Computed values

zinc-blende HgSe was studied in PBEsol, where its incompressibility equals 52 GPa. In experiments on it, the bulk modulus is 50 GPa (zincblende).
Within MACE-MPA-0 (machine-learned potential), Mg$_{3}$ZnCd$_{2}$O$_{6}$ [Pm] is found to have an incompressibility of 97 GPa.
Within PET-OMat-S (machine-learned potential), IrCo$_{4}$ [C2/m] is found to have an incompressibility of 170 GPa.
Within PBE, KAgIn$_{2}$Se$_{4}$ [I$\bar{4}$] is found to have an incompressibility of 29 GPa.
MgBe$_{3}$O$_{4}$ [Cm] was studied in MACE-MPA-0 (machine-learned potential), where its incompressibility equals 172 GPa.
Within PET-OMAD-S (machine-learned potential), AuCuIn$_{8}$ [C222] is found to have an incompressibility of 54 GPa.
zinc-blende SiGe [F-43m] was studied in PBEsol, where its incompressibility equals 82 GPa.
Sb2SeSTe [P2/m] was studied in PBE+D3(BJ), where its incompressibility equals 38 GPa.